Task: estimate the GGA-PBE result for MgCr4O8 (No. 216) (spins ferromagnetic).
Answer: mean density of states in a window of roughly ±0.4 eV centred on E_F 0.509 states/eV per atom, near-E_F spin polarization 99.93 % and largest local magnetic moment (spin contribution) 2.086 Bohr magnetons

Q: What does GGA-PBEsol give for NaMnAs (P4/nmm)?
A: The polycrystalline shear wave velocity is 2.549 km s⁻¹ and the θ_D from the mean sound velocity is 314.4 K.

Task: estimate the PET-MAD-S 1.6 (machine-learned potential) result for CsKAgSbCl6 (No. 129).
Answer: minimum optical phonon frequency ω_min at the Γ point (imaginary modes negative) -40.68 cm⁻¹

Task: estimate the r²SCAN+D3(BJ) result for Ga8P7As (No. 146) (remark: doubtful: it includes the strain energy of another functional's geometry).
Answer: formation energy -0.33 eV per atom

Task: estimate the SCAN result for C3Si5 (No. 156) (remark: doubtful: it includes the strain energy of another functional's geometry).
Answer: formation energy 0.10 eV per atom

Q: What does DFT-LDA give for Y2GaVO7 (No. 8) (remark: doubtful)?
A: The CBM effective mass is 3.80 m_0.

Task: estimate the SevenNet-0 (machine-learned potential) result for barium aluminum tantalate (No. 123).
Answer: elastic stiffness coefficient c44 111.0 GPa

Q: What does r2SCAN meta-GGA give for vanadium monoselenide (No. 194) (on the lattice of VP) (remark: doubtful)?
A: The Fermi-surface average of v_F is 3.953 10⁵ m/s.

Q: What does rSCAN give for Ta2W2C3N (No. 42) (-1.5% biaxial strain in the (001) plane)?
A: The calculated energy band gap is 0.00 eV.

Q: What does PBE+U give for a two-dimensional crystal of nickel phosphorus trisulfide (remark: not the ground state)?
A: The E_vac − E_CBM is 4.65 eV.

Task: estimate the MACE-MPA-0 (machine-learned potential) result for OsCoNiSi6 (No. 44).
Answer: B_0 170 GPa

Task: estimate the GGA-PBE result for GeSi3O8 (No. 143).
Answer: calculated minimum direct band gap 4.560 eV

Q: What does PET-OMAD-S (machine-learned potential) give for BaCd4La (No. 216) (-0.75% uniaxial strain along [001])?
A: The cell volume per atom is 26.6 Å^3/atom.

Task: estimate the GGA-PBE result for Ge3Si3N8 (No. 146).
Answer: calculated energy band gap 2.84 eV

Task: estimate the PET-MAD-S 1.6 (machine-learned potential) result for CdSc2S4 (No. 82).
Answer: B_0 27 GPa

Q: What does GGA-PBE give for Ni2In3 (P-3m1)?
A: The mean density of states in a window of roughly ±0.2 eV centred on E_F is 0.351 states/eV per atom, the direction-averaged Drude plasma frequency is 5.002 eV, the in-plane Drude plasma frequency is 5.352 eV, the ħω_p,c is 4.215 eV, the directionally averaged resistivity–mean free path product is 14.61 10⁻¹⁶ Ω m² and the basal-plane resistivity scaling figure of merit (ρ_0λ) is 13.00 10⁻¹⁶ Ω m².